Simulation summary

Q: What does r2SCAN meta-GGA give for Heusler ScPd2Al in Fm-3m?
A: The ρ_calc is 7.41 g/cm^3, the energy relative to competing phases is -34 meV per atom, the cohesive energy per atom is 4.92 eV per atom and the Fermi-level density of states is 0.46 per eV per atom.

Q: What does r2SCAN+U give for CaCrF6 in R-3?
A: The ρ_calc is 3.00 g/cm^3 and the energy relative to competing phases is -31 meV per atom.

Task: estimate the r2SCAN+U+rVV10 result for F2Mn2Mo2O7 in Imm2.
Answer: ρ_calc 4.32 g/cm^3 and energy relative to competing phases 93 meV per atom

Task: estimate the GGA-PBE result for tetragonal FLaO.
Answer: ρ_calc 5.88 g/cm^3, energy relative to competing phases 85 meV per atom and cohesive energy per atom 6.60 eV per atom
Experimentally, FLaO (CaF2 type, Fm-3m) has a density of 6 g/cm³ (X-ray density from lattice constants, X-ray diffraction).